compound, system, functional, r(Ru–C) of the reacting bond in the first reactant [angstrom], BO_Mayer(Ru–C) of the reacting bond in reactant 1, Hirshfeld atomic charge on ruthenium in reactant 1 [e], d(H–N) of the reacting bond in the second reactant [angstrom], BO_Mayer(H–N) of the reacting bond in reactant 2
gas-phase protolysis Ru(MeCp)2 + N2H4 → Ru(NH2NH)(MeCp) + MeCpH, MeCpH: 1-methylcyclopentadiene, ωB97X-D3(BJ), 2.16, 2.42, 0.30, 1.02, 0.99